Computed values

Mg1 Pd6 Zn5(0 1 0) surface [No. 65], 6.1 Å film by r2SCAN+D3(BJ) => workfunction 4.53 eV
Cu2 Ni1 Zn3(10-10) surface [No. 164], 10.6 Å film by BEEF-vdW => workfunction 4.59 eV
Ag1 Cu1 Ni1 Sn1(0 1 0) surface [No. 11], 4.3 Å film by LDA => workfunction 4.54 eV
HfGe2BiO8 [I-4m2], (100) surface, 6.8 Å film by r2SCAN+D3(BJ) => workfunction 6.94 eV
Nb1 Sb1 Se4 [No. 12], sheet, 1 layer by rev-vdW-DF2 => workfunction 5.49 eV
Mo4 W5, (100) film, about 9 Å thick, with Ta for the outermost W by PBEsol => workfunction 4.22 eV
C1 Hf2 N2 Nb2(0 1 0) surface [No. 44], 11.1 Å film by r²SCAN => workfunction 3.20 eV
Hf2 Se6 Ta1 [No. 12], sheet, 1 layer by rev-vdW-DF2 (remark: doubtful) => workfunction 5.15 eV